AgAlSeS (space group Cc) by perturbation theory (r2SCAN) => electronic permittivity, as AMSET was given it 5.7
Ag2HgGeTe3S (space group Cm) by perturbation theory (r2SCAN) => electronic permittivity, as AMSET was given it 11.9
InTeS (space group P21), temperature: 900, bands: hse06, carriers: electrons, doping: 19 by perturbation theory (r2SCAN) => electronic permittivity, as AMSET was given it 7.6
TlBSe3 (space group Cc) by perturbation theory (r2SCAN) => electronic permittivity, as AMSET was given it 7.7